Simulation summary

r2SCAN shifted to the HSE06 gap predicts that Ba₂NpVO₆ (Fm-3m) has an efficiency of an ideal solar cell 0.5 μm thick by direct absorption of 19.7 %. r2SCAN+U shifted to the HSE06 gap gives ZnTiMo(PO₄)₃ (R3c) an efficiency of an ideal solar cell 0.5 μm thick by direct absorption of 17.0 %.